DFT results

Within HSE06 ΔSCF on r²SCAN+rVV10 geometries, a Cl atom (bonded to Si of the surface) of adsorbed atomic Cl on 2×1-reconstructed Si(100) slab with both atoms of every dimer singly H-terminated (coverage = 0.85/nm2) (remark: not checked against measurements; a bond of the surface opens) is found to have an EB(Cl 2p3/2) − EB(Cl 2p3/2, Cl bonded to H in HCl gas) of -3.47 eV.